DFT results

Formula & Symmetry & Method & Remark & Energy relative to the composition-weighted average of Mn$_4$N and Fe$_4$N in their Pm$\bar{3}$m forms [meV/atom] \\
\hline
MnFe$_7$N$_2$ & I4/mmm & DFT (LDA) & doubtful: it includes the strain energy of another functional's geometry & -7.809 \\